DFT results

Crystal & Symmetry & Theory & Calculated min. direct gap [eV] & Calculated Eg (with SOC) [eV] \\
\hline
C26H24N2O6 & P-1 & HSE06 & 2.73 & 2.70 \\